Computed values

compound, system, method, remark, "log₁₀ of the uptake selectivity ratio, oxidized Cu over SiOCH, at 250 °C", "log₁₀ of the uptake selectivity ratio, oxidized Cu over SiOCH, at 350 °C"
"(100) face of Cu2O with 5.6 bridging OH groups per square nanometer, as a model of natively oxidized copper, against methylated amorphous SiO2 with 2.8 Si-CH3 and 1.4 OH groups per square nanometer, as a model of SiOCH", "initial uptake of bis(ethylcyclopentadienyl)ruthenium after the inhibitor ethanol (100 Pa; a layer with a one-molecule gap in each cell wherever it stays), precursor pressure of 10 Pa", transition-state theory on HSE06-D3(BJ)//r2SCAN+rVV10 (no better than guessing on published processes), "r2SCAN+rVV10 missed its lab check on sticking probabilities; first steps on ideal surfaces, not a film's selectivity; one patch of a glass that a learned potential made; the slab may have a lower form; this approach missed its lab check on selectivity; uptake on SiOCH is rough; uptake on oxidised Cu is rough", 1.8, 0.9